First-principles data

With harmonic transition-state theory on r2SCAN+rVV10//rev-vdW-DF2, we obtain for the reaction Co(NO)* → Co* + NO* on Co/Si-terminated CoSi(100) precovered with 15.4 Si per nm² (1.17 nm² cell) (remark: the same calculation in rev-vdW-DF2 missed its lab check on clean surfaces' barriers; the surface itself rearranges; the layer rearranges into a higher form than its reference, and a lower one may exist; the energy of spin polarization is rev-vdW-DF2's; the program warned about an electronic state; the slab's lower magnetic state isn't used) a log10 k_b (s⁻¹ per site, unit coverages) at 300 °C of -4.4.
With PBEsol, we obtain for SrIrIn₄ (Pmma) (r2SCAN structure, axes b < c < a) a ballistic-limit conductance per cross-sectional area, current crossing the (111) plane of 0.289 ×10¹⁵ S/m².
With HSE06 (partly with r2SCAN force constants) + T-matrix and Boltzmann transport, we obtain for a substitutional yttrium impurity at the boron site (Y_B) in c-boron monophosphide (neutral, Y relaxed off the site, 1e20 defects/cm³, 300 K, relaxation-time approximation) (remark: the same calculation in r2SCAN missed its lab check; may not be converged in the phonon mesh; from a small supercell, whose images affect the defect strongly) a frequency below which phonons contribute 50% of κ_L of 4.8 THz and a MFP below which phonons contribute 50% of the lattice thermal conductivity of 100 nm.
With harmonic transition-state theory on RPBE//rev-vdW-DF2, we obtain for the reaction SiH2Cl* → SiH2* + Cl* on Si-terminated C54-TiSi2(111) a log10 of the forward rate constant in s⁻¹ at 200 °C of 11.6, a log10 of the forward rate constant in s⁻¹ at 300 °C of 11.7, a log10 of the forward rate constant in s⁻¹ at 400 °C of 11.8 and a log10 k_b (s⁻¹ per site, unit coverages) at 300 °C of 12.0.